According to PET-OMAD-S+D3(BJ) (machine-learned potential), LiNbO3-type ZnTiO3 (space group R3c) (-4.5% uniaxial strain along [0001]) has a volume per atom of 9.8 Å³/atom.

At the GGA-PBEsol level, tetragonal InGa2Rh (space group #119) shows a formation energy from the elements of -0.13 eV per atom.

At the PET-OMat-S+D3(BJ) (machine-learned potential) level, tetragonal Cs2SiCl5Br (space group #107) shows a min. optical phonon freq. at Γ (imag. as negative) of 50.65 cm⁻¹.

At the HSE06+D3(BJ) level, triclinic BiSb3S4Br4 (space group #1) shows a formation energy from the elements of -0.65 eV per atom.

According to r²SCAN, AlNb2B6 (space group P6/mmm) has a formation energy from the elements of -0.49 eV per atom.

According to GGA-PBEsol, orthorhombic NbTi3 (space group #38) has a N(E) within ~0.2 eV of EF of 1.690 states/eV per atom, a ⟨vF⟩ of 2.534 10⁵ m/s, a direction-averaged ωp of 4.865 eV and an orientationally averaged ρλ figure of merit of 6.393 10⁻¹⁶ Ω m².

At the HSE level, orthorhombic NiIrMo2 (space group #25) shows a volume per atom of 13.7 Å³/atom.

According to r²SCAN, Sc3PtGa5 (space group P-62m) has a volume per atom of 17.4 Å³/atom.

According to vdW-DF, tetragonal MgBaAsBr (space group #129) ((110)-plane biaxial strain: +2%) has an E(ε) − E(0) of 4.657 meV atom⁻¹ and a mean biaxial stress (tension positive) of 1.151 GPa.

According to LDA, orthorhombic GaIn2AsP2 (space group #44) has a formation energy from the elements of -0.26 eV per atom.

According to r²SCAN, tetragonal CuLiBa2 (space group #123) has a volume per atom of 36.2 Å³/atom.

At the GAM level, AuSbSe2 (space group R-3m) (on the lattice of InSbSe2) shows a N(E) within ~0.2 eV of EF of 0.294 states/eV per atom and a ⟨vF⟩ of 3.673 10⁵ m/s.